DFT results

gas-phase ligand exchange Rh(C2H4)2Cp + AlCl3 → Rh(C2H4)2Cl + AlCpCl2 / transition-state theory with Eckart tunneling on r²SCAN-D4//ωB97X-D3(BJ) (remark: not checked against measurements; in ωB97M-V at 300 °C it's limited by the products' separation, so only an upper bound; a lower saddle may exist) / log10 of the high-pressure-limit rate constant (cm³ molecule⁻¹ s⁻¹) at 100 °C: -27.6 / log10 of the high-pressure-limit rate constant (cm³ molecule⁻¹ s⁻¹) at 200 °C: -23.5 / log10 of the high-pressure-limit rate constant (cm³ molecule⁻¹ s⁻¹) at 300 °C: -20.8 / log10 of the high-pressure-limit rate constant (cm³ molecule⁻¹ s⁻¹) at 400 °C: -18.9
rearranged configuration of a-Si3N4 with surface NH2 and NH after HF adsorption at 1.7 molecules/nm², 1.16 nm² cell / r²SCAN+rVV10 (remark: a rebuilt layer, which a real surface needn't reach; one patch of a glass that a learned potential made) / Q_Bader (mean) of added H bound to 1 N: 0.39 e / mean H-N bond length for added hydrogen bonded to 1 N: 1.010 Å
scandium–niobium neutral-atom pair in isolation, lowest electronic state found, head-on collision, by centre-of-mass energy / scalar-relativistic LDA (remark: not checked against measurements) / r_min(E = 1000 eV): 0.570 Å / r_min(E = 3000 eV): 0.3918 Å
O at the Σ3 (112)[1-10] symmetric tilt grain boundary of bcc W, one solute atom per 0.74 nm² / r²SCAN (remark: only its sign was checked against measurements) / Rice-Wang change in work of separation per solute atom, solute at its most stable site on either fracture surface (negative if embrittling): -3.69 eV / W_sep(segregated) − W_sep(clean), solute at the lowest-energy site on either fracture surface: -0.80 J/m2
surface reaction Ta(NH)Br3(a) → Ta(NH)Br2(a) + Br(a) on the N termination of ε-TaN(10-11) / rev-vdW-DF2 (remark: this method puts whole depositions too far uphill) / ΔE of reaction with adsorbates at infinite separation: -1.05 eV
gas-phase dissociative ionization e⁻ + MoO(Me-amd)2 → Mo(Me-amd)2⁺ + O + 2 e⁻, Me-amd: N,N'-dimethylacetamidinato / ωB97M-V//ωB97X-D3(BJ) (remark: not checked against measurements) / 0 K thermochemical limit for the reaction: 12.40 eV
hexagonal GaN, complex formed by a fluorine interstitial defect and a fluorine interstitial defect, charge -2 / r²SCAN / Bader atomic charge at a single Ga site (distance to defect centre: 1.5 Å): 1.76 e / Bader atomic charge at a single Ga site (distance to defect centre: 2.1 Å): 1.66 e / Bader atomic charge at a single N site (distance to defect centre: 2.1 Å): -1.58 e / Bader atomic charge at a single N site (distance to defect centre: 2.2 Å): -1.61 e / mean Bader charge on 2 Ga atoms at 2.7 Å from the defect centre: 1.67 e / mean Bader charge on 4 N atoms at 2.9 Å from the defect centre: -1.60 e
normal-density amorphous SiO2 generated by bond switching, one CO molecule, at one cell's lowest site, centred 3 Å from the nearest atom of the undisturbed glass, closest contact C to O 2.97 Å / PBE0-D3(BJ) on r²SCAN+rVV10 geometries (remark: not checked against measurements; the glass is a bond-switching model) / energy of solution from the gas phase (negative if energetically favourable): -0.32 eV